formula; system; theory; remark; result
OSiMe3- and OH-terminated amorphous SiO2 (2.1 and 2.1 per nm², respectively); "C atom (in C2H4O; bonded to H, O and C, and to C of the surface) of reacted MeCHO (turned into C3H7O (with CH3 from the slab, on Si)), areal coverage of 0.69 per square nanometer"; HSE06 ΔSCF on r2SCAN+rVV10 geometries; "not checked against measurements; one small patch, and a learned potential made the glass; the surface is metastable, as it has a lower form; other products may be lower"; core-level C 1s binding-energy shift (relative to C bonded to H, O and C in gaseous MeCHO) -2.80 eV
clean β-Si3N4(0001) surface; "C atom (bonded to 3 H and N; C-N 1.45 Å; one of 3 alike) of intact adsorbed Zr(NEtMe)4, areal coverage of 0.67 per square nanometer"; r2SCAN ΔSCF on r2SCAN+rVV10 geometries; "not checked against measurements; the surface is metastable, as it has a lower form; partly dissociated, with a bond stretched by over 18%"; "C 1s chemical shift relative to C bonded to 3 H and N in gaseous tetrakis(ethylmethylamido)zirconium, averaged over 4 such atoms 0.43 eV; initial-state part of the C 1s shift (relative to C bonded to 3 H and N in gaseous Zr(NEtMe)4, a mean over 4 such atoms) 1.45 eV; final-state (screening) part of the C 1s shift (relative to C bonded to 3 H and N in gaseous Zr(NEtMe)4, a mean over 4 such atoms) -1.02 eV"
Mo(110), with half a layer of O in threefold hollows (2×1); "C atom (in C9H24HfN3; bonded to 2 H, N and C; one of 3 alike) of reacted Hf(NEtMe)4 (split into C9H24HfN3 (on Mo and O) and C3H8N (on Mo)), coverage 0.55 per nm²"; PBEsol ΔSCF on r2SCAN+rVV10 geometries; "not checked against measurements; other products may be lower; the hole is probably overscreened in this small cell; a charge-transfer final state, so the main line may lie higher"; core-level C 1s binding-energy shift (relative to C bonded to 2 H, N and C in gaseous Hf(NEtMe)4, after adding the adsorbate-free surface's work function) 0.26 eV
bare Ge(100), with buckled dimers (p(2×2)); "C atom (in C6H18N3Sn; bonded to 3 H and N; one of 6 alike) of reacted Sn(NMe2)4 (split into C6H18N3Sn (on Ge) and C2H6N (on Ge)), coverage 0.78 per nm²"; HSE06 ΔSCF on r2SCAN+rVV10 geometries; "not checked against measurements; other products may be lower"; C 1s core-level shift (CLS) referenced to C with 3 H and one N as bonded neighbors in the isolated Sn(NMe2)4 molecule -0.60 eV
clean (001)-oriented monoclinic HfO2 surface; "C atom (in C6H15O3Si; bonded to 3 H and C; one of 3 alike) of reacted Si(OEt)4 (split into C6H15O3Si (on Hf and O) and C2H5O (on Hf)), areal coverage of 0.95 per square nanometer"; PBEsol ΔSCF on r2SCAN+rVV10 geometries; "not checked against measurements; the surface is metastable, as it has a lower form; other products may be lower"; C 1s core-level shift (CLS) relative to C bonded to 3 H and C in gas-phase Si(OEt)4 0.59 eV
bare Cu(100) slab; "C atom (bonded to 2 H and 2 C; one of 2 alike) of intact adsorbed Ru(EtCp)2, areal coverage of 0.99 per square nanometer"; PBEsol ΔSCF on r2SCAN+rVV10 geometries; "not checked against measurements; partly dissociated, with a bond stretched by over 18%"; core-level C 1s binding-energy shift (relative to C bonded to 2 H and 2 C in gaseous Ru(EtCp)2, after adding the adsorbate-free surface's work function) -0.73 eV
OH-terminated 4H-SiC(0001) (one OH per surface Si atom); "C atom (in C8H25HfN4; bonded to 3 H and N; one of 8 alike) of reacted Hf(NMe2)4 (turned into C8H25HfN4 (with H from the slab, on O)), areal coverage of 1.02 per square nanometer"; r2SCAN ΔSCF on r2SCAN+rVV10 geometries; "not checked against measurements; an idealized termination; other products may be lower"; "C 1s CLS referenced to C bonded to 3 H and N in free Hf(NMe2)4, average of 8 like atoms -0.42 eV; initial-state part of the C 1s shift relative to C bonded to 3 H and N in gaseous Hf(NMe2)4, a mean over 8 such atoms 0.71 eV; ΔBE_final(C 1s) vs. gas-phase TDMAHf, C with 3 H and N neighbours, mean over 8 such atoms -1.13 eV"
(2×1)-reconstructed Si(100) surface with each dimer atom capped by one H; "C atom (in C13H17HfO; bonded to 3 H and C; 3.8 Å above the adsorbate-free surface's top heavy atom) of the adsorbed product of the step Si-H* + Hf(MeCp)2Me(OMe) → Si-Hf(MeCp)2(OMe)* + CH4, areal coverage of 0.85 per square nanometer"; HSE06 ΔSCF on r2SCAN+rVV10 geometries; "not checked against measurements; the product may have lower forms"; core-level C 1s binding-energy shift (relative to C bonded to 3 H and C in gaseous Hf(MeCp)2Me(OMe)) -0.34 eV